We ran MACE-MPA-0 (machine-learned potential) on CdZn2HgSe2Te2 (Cmm2) (+6.75% shear strain between [010] and [100]) and found that its E_strained − E_unstrained is 4.071 meV per atom and its shear stress τ is 0.644 GPa.
When ordered Cd0.25Zn0.75Se0.25Te0.75 (P3m1) is calculated with MACE-MPA-0 (machine-learned potential), the shear modulus (VRH average) is 18.05 GPa, the VRH-averaged elastic modulus E is 47.62 GPa, the C11 is 69.27 GPa, the C12 is 35.51 GPa, the C13 is 25.60 GPa and the C33 is 83.51 GPa.